MnGe₂O₅ (space group Pnma) by hybrid DFT (HSE06) -> ΔHf -1.74 eV/atom
CdBi₂ (space group P3̄m1) by r2SCAN+rVV10 -> ΔHf 0.09 eV/atom
GeO(SeO3) (space group Pnma) by r2SCAN+D4 -> ΔHf -1.26 eV/atom
Sc₂RuN (space group I4mm) by DFT (r2SCAN) -> ΔHf -1.28 eV/atom
Be₂Al (space group Fd3̄m) by DFT (r2SCAN) -> ΔHf 0.07 eV/atom
Li2BeSi5 (space group P212121) by DFT (r2SCAN) -> ΔHf -0.04 eV/atom
rutile-type CuF₂ (space group P4₂/mnm) by DFT (r2SCAN) -> ΔHf -1.81 eV/atom; vs measured: CuF2 (P21/c): formation enthalpy = -542.7 kJ/mol (298 K)
Ti₂TaFe₂NiAs₃ (space group I4̄m2) by DFT (r2SCAN) -> ΔHf -0.63 eV/atom
Ti₄SnV₂O₁₅ (space group C2/c) by r2SCAN+U -> ΔHf -2.77 eV/atom
Co2V2O7 (space group P21/c) by r2SCAN+U -> ΔHf -2.01 eV/atom
CsGaSi₇Te₁₂ (space group P1) by DFT (PBEsol) -> ΔHf -0.14 eV/atom
RhAsSe (space group P2₁3) by r2SCAN+D4 -> ΔHf -0.68 eV/atom
LaMg₉Pd₂ (space group I4₁/amd) by DFT (r2SCAN) -> ΔHf -0.31 eV/atom
YMgPt2 (space group P4/mmm) by DFT (r2SCAN) -> ΔHf -1.07 eV/atom
Ag₂CoSnS₄ (space group I4̄) by r2SCAN+rVV10 -> ΔHf -0.37 eV/atom
CdZn₅Se₃S₃ (space group P1) by hybrid DFT (HSE06) -> ΔHf -0.89 eV/atom
NOF₃ (space group R3m) by r2SCAN+rVV10 -> ΔHf -0.59 eV/atom
CaPt₃O₆ (space group Immm) by DFT (r2SCAN) -> ΔHf -1.12 eV/atom
RhPTe (space group Pbca) by DFT (r2SCAN) -> ΔHf -0.61 eV/atom
YB₂C₂ (space group P4/mbm) by DFT (r2SCAN) -> ΔHf -0.53 eV/atom
BeAlPTe (space group R3m) by hybrid DFT (HSE06) -> ΔHf -0.60 eV/atom
cubic perovskite BaNbO3 (space group Pm-3m) by r2SCAN+rVV10 -> ΔHf -3.19 eV/atom
Ta₂WFe (space group Fm3̄m) by DFT (r2SCAN) -> ΔHf -0.01 eV/atom
antiperovskite Sr₃SbN by r2SCAN+rVV10 -> ΔHf -1.17 eV/atom
Ca₅MgZn₈O₂N₈ (space group R3̄m) by DFT (r2SCAN) -> ΔHf -0.94 eV/atom
MgZnWO₄F₂ (space group P2/c) by r2SCANh -> ΔHf -2.70 eV/atom
Rb₃CuO₂F₂ (space group Cmcm) by r2SCAN+rVV10 -> ΔHf -2.01 eV/atom
Mn₂TiO₆ (space group C2/m) by r2SCAN+U -> ΔHf -2.31 eV/atom
ordered AgIn₀.₅Al₀.₅O₂ (space group P3̄m1) by DFT (r2SCAN) -> ΔHf -1.62 eV/atom
PbSb₃OSe₃SF (space group C2/m) by HSE06+D3 -> ΔHf -0.78 eV/atom
SeO₂ (space group Pna2₁) by r2SCAN+rVV10 -> ΔHf -0.72 eV/atom; vs measured: SeO2 (P42/mbc): formation enthalpy = -226.4 kJ/mol (298 K, rotating-bomb calorimetry)
K₂NiTiO₄ (space group Pca2₁) by r2SCAN+U -> ΔHf -2.21 eV/atom